Simulation summary

HSE06@PBE predicts that a two-dimensional (2D) nanosheet of ordered WSe1.75S0.25 (No. 160) (2 layers) has a calculated electronic band gap of 1.82 eV.

HSE06 gives a two-dimensional (2D) nanosheet of gallium telluride (GaTe) an electron affinity (EA) of 3.33 eV.

PBEsol predicts that the LiBeAs(100) surface (No. 129) (5.6 Å film) has an ionization potential of 4.29 eV.

PBE predicts that the point defect Cd_Bi in rhombohedral bismuth ferrite (1 in 6) has a substitutional energy of 1.06 eV.

PBEsol predicts that a (11-20) slab of magnesium phosphide (Mg3P2) (No. 164) (8.3 Å film) has an ionization potential of 4.38 eV.

PBEsol gives GeSi2 (No. 164) (under +1% of biaxial strain in the (0001) plane ({111} on the underlying cubic axes)) an a of 3.934 Å and a unit-cell edge length c of 9.474 Å.

r2SCAN predicts that the Ni3Sn4(001) surface (No. 12) (5.1 Å film) has an electronic DOS in a window of about ±0.2 eV centered on the Fermi energy of 0.687 states/eV per atom.

LDA predicts that P substituting for S (site 1 of 2) in TaS2 (R-3m) (1 in 16) has an electronic DOS in a window of about ±0.4 eV centered on the Fermi energy of 0.441 states/eV per atom.

r2SCAN predicts that the neutral point defect V_Zr in reidite (zirconium silicate) (No. 88) (24-atom cell) has an average nearest-neighbor outward relaxation at the defect site of 0.209 Å and a largest host-atom relaxation distance of 0.590 Å.

PBE gives the neutral point defect V_O (site 3 of 3) in ordered Sn0.75Ge0.25O2 (No. 65) (24-atom cell, from the pure elements) an E_form of 3.75 eV.

SevenNet-l3i5+D3(BJ) (machine-learned potential) gives InAlO3 (No. 161) a modulus of rigidity (Hill average) of 97.26 GPa, an aggregate Young's modulus Y (VRH) of 245.9 GPa, an elastic stiffness c11 of 363.2 GPa, an elastic stiffness c12 of 151.6 GPa, an elastic stiffness c13 of 86.83 GPa and an elastic stiffness c33 of 240.1 GPa.

PBEsol gives the point defect Ni_Ti in ordered BaZr0.5Ti0.5O3 (No. 225) (1 in 4) a substitutional energy of 8.35 eV.